Calculated properties

In-Ga-Zn oxide (amorphous, 1:3:6 metal atomic ratio), free of defects; LAK on r²SCAN geometries (remark: such values missed their lab check; a learned potential made the glass); ensemble average of the mean ¹⁷O C_Q magnitude over 8 quenched structures: 3.37 MHz; average absolute oxygen-17 quadrupole coupling constant C_Q (smallest of 8 quenched samples): 3.07 MHz; mean absolute ¹⁷O quadrupolar coupling constant C_Q (maximum of 8 quenched samples): 3.59 MHz; 1σ spread in mean magnitude of C_Q for ¹⁷O between 8 independently quenched samples: 0.18 MHz; mean size of the quadrupole coupling C_Q of ⁶⁷Zn, mean over 8 quenched samples: 22.7 MHz; minimum mean magnitude of the ⁶⁷Zn nuclear quadrupole coupling constant C_Q over 8 quenched samples: 20.9 MHz
amorphous In-Ga-Zn oxide (In:Ga:Zn = 2:1:1), 99 O atoms, defect-free, quenched sample 8; r²SCAN with semicore states (remark: such values missed their lab check; a learned potential made the glass); all-site mean magnitude of C_Q (e²qQ/h) for ¹⁷O: 3.18 MHz; mean absolute ¹⁷O quadrupolar coupling constant C_Q over the 31 sites coordinated by 3 metal atoms: 4.61 MHz; mean absolute ¹⁷O quadrupolar coupling constant C_Q over the 66 sites coordinated by 4 metal atoms: 2.51 MHz